* GaN (gallium(III) nitride), F_i-Sn_Ga pair, charge +1, spin 1/2, about C1 symmetry, nucleus: Ga with 4 N at 1.92 to 1.97 Å, 1.94 Å from the atom with the most spin: HSE ⁶⁹Ga quadrupolar coupling constant CQ -16.3 MHz, asymmetry parameter η 0.76, atomic spin population (Voronoi partitioning) -0.007 electrons, atomic s spin population ρs (PAW sphere) -0.004 electrons, net p-electron spin within the atom's projector augmented-wave sphere -0.010 electrons, atomic d spin population ρd (PAW sphere) 0.004 electrons